Calculated properties

[HSE06] InSc3N4 [Pmm2], +3% biaxial strain in the (001) plane: calculated min. direct gap = 2.356 eV